DFT results

| formula | space group | method | result |
|---|---|---|---|
| Cr4Mn | I4/m | DFT-r2SCAN | elastic constant (C12) 20.7 GPa; elastic constant (C13) 14.1 GPa |
| Fe₃RhO | Pm3̄m | DFT-r2SCAN | elastic constant (C44) 7.0 GPa |
| SmVO₃ | P2₁/c | r²SCAN+U | elastic constant (C46) 0.7 GPa |
| Ca₆MgGa₅ | Cmmm | DFT-r2SCAN | elastic constant (C44) 16.7 GPa |